DFT results

HSE06 hybrid DFT run on FeGaO₂Br₂, 2D slab finished: calculated VBM–CBM gap = 2.76 eV
DFT (PBE) run on Al2AsSb in P-4m2 finished: calculated VBM–CBM gap = 0.71 eV
HSE06@PBE run on tetragonal perovskite SrSnO₃, at 2.5 GPa finished: calculated VBM–CBM gap = 3.58 eV [experiment: SrSnO3 (Pnma) at ambient pressure: band gap = 4.16 eV]
DFT (PBE) run on tetragonal intermetallic MnRuPtNi₉ in P4mm finished: calculated VBM–CBM gap = 0.00 eV